## TiN(111) covered by 2/3 ML O + 1/3 ML OH, both on the N sites that continue the bulk lattice, Si atom (in Cl5Si2; bonded to 3 Cl and Si) of the adsorbed product of the step O-H* + Si2Cl6 → O-Si(SiCl3)Cl2* + HCl (SiCl3 = trichlorosilyl), areal coverage of 1.08 per square nanometer
r2SCAN ΔSCF on r2SCAN+rVV10 geometries results
remark: not checked against measurements; an idealized termination; the product may have lower forms
EB(Si 2p3/2) + Φ(adsorbate-free surface) − EB(Si 2p3/2, Si bonded to 3 Cl and Si in Si₂Cl₆ gas): -2.49 eV
Si 2p3/2 XPS shift, initial-state part (ref. Si bonded to 3 Cl and 1 Si in Si₂Cl₆ gas, Φ of adsorbate-free surface added): -0.79 eV
final-state contribution ΔE_final to the Si 2p3/2 BE shift from Si bonded to 3 Cl and Si in gaseous Si₂Cl₆ (vacuum-referenced by adding the adsorbate-free surface's work function): -1.70 eV

## hydroxylated m-HfO₂(1̄11) with terminal and bridging OH coverages of 2.3 and 2.3 nm⁻², Si atom (in C2H6ClSi; bonded to 2 C and Cl, and to O of the surface) of reacted SiMe2Cl2 (split into C2H6ClSi (on Hf and O) and Cl (on Hf)), areal coverage of 0.76 per square nanometer
PBEsol ΔSCF on r2SCAN+rVV10 geometries results
remark: not checked against measurements; other products may be lower
core-level Si 2p3/2 binding-energy shift (relative to Si bonded to 2 C and 2 Cl in gaseous SiMe2Cl2): -1.44 eV

## clean Pt(111) surface, Si atom (in Cl3Si; bonded to 3 Cl, and to Pt of the surface) of reacted SiHCl3 (split into Cl3Si (on Pt) and H (on Pt)), areal coverage of 0.94 per square nanometer
RPBE ΔSCF on r2SCAN+rVV10 geometries results
remark: not checked against measurements; other products may be lower
EB(Si 2p3/2) + φ(adsorbate-free surface) − EB(Si 2p3/2 of gaseous SiHCl₃, site bonded to H and 3 Cl): -2.43 eV

## Si(100)-(2×1) with every dimer capped by one NH₂ and one H, the NH₂ groups aligned on one side of the row, Si atom (bonded to 3 Cl and Si, and to N of the surface) of intact adsorbed Si2Cl6, areal coverage of 0.85 per square nanometer
PBEsol ΔSCF on r2SCAN+rVV10 geometries results
remark: not checked against measurements
ΔBE(Si 2p3/2) vs. Si bonded to 3 Cl and Si in Si₂Cl₆(g): -2.53 eV

## Ru(0001) with 1 ML of H in fcc sites, Si atom (bonded to H and N, and to 3 Ru of the surface) of intact adsorbed SiH3(NEt2), areal coverage of 0.99 per square nanometer
r2SCAN ΔSCF on r2SCAN+rVV10 geometries results
remark: not checked against measurements
core-level Si 2p3/2 binding-energy shift (relative to Si bonded to 3 H and N in gaseous SiH3(NEt2), after adding the adsorbate-free surface's work function): -1.16 eV
initial-state part of the Si 2p3/2 shift (relative to Si bonded to 3 H and N in gaseous SiH3(NEt2), after adding the adsorbate-free surface's work function): 1.81 eV
final-state (screening) part of the Si 2p3/2 shift (relative to Si bonded to 3 H and N in gaseous SiH3(NEt2), after adding the adsorbate-free surface's work function): -2.97 eV

## fluorinated wurtzite-phase ZnO(101̄0) carrying 11.9 F/nm², Si atom (bonded to 3 C and Cl) of intact adsorbed SiMe3Cl, areal coverage of 0.75 per square nanometer
PBEsol ΔSCF on r2SCAN+rVV10 geometries results
remark: not checked against measurements; the surface is metastable, as it has a lower form; at best metastable, as a reacted form is lower; a bond of the surface opens
Si 2p3/2 core-level shift with respect to Si bound to 3 C and Cl in gaseous trimethylchlorosilane: 0.76 eV

## (101̄0)-oriented GaN whose outermost Ga atoms each carry one OH and whose outermost N atoms each carry one H, Si atom (in C3H9Si; bonded to 3 C, and to O of the surface) of reacted SiMe3Cl (split into C3H10OSi (with OH from the slab, with no bond to the surface) and Cl (on Ga)), areal coverage of 1.01 per square nanometer
HSE06 ΔSCF on r2SCAN+rVV10 geometries results
remark: not checked against measurements; other products may be lower
Si 2p3/2 core-level shift with respect to Si bound to 3 C and Cl in gaseous trimethylchlorosilane: -1.59 eV

## clean W(110) surface, Si atom (bonded to 4 O, and to W of the surface) of intact adsorbed Si(OEt)4, areal coverage of 0.88 per square nanometer
r2SCAN ΔSCF on r2SCAN+rVV10 geometries results
remark: not checked against measurements; partly dissociated, with a bond stretched by over 18%; at best metastable, as a reacted form is lower
core-level Si 2p3/2 binding-energy shift (relative to Si bonded to 4 O in gaseous Si(OEt)4, after adding the adsorbate-free surface's work function): -0.92 eV
initial-state part of the Si 2p3/2 shift (relative to Si bonded to 4 O in gaseous Si(OEt)4, after adding the adsorbate-free surface's work function): 2.03 eV
final-state (screening) part of the Si 2p3/2 shift (relative to Si bonded to 4 O in gaseous Si(OEt)4, after adding the adsorbate-free surface's work function): -2.95 eV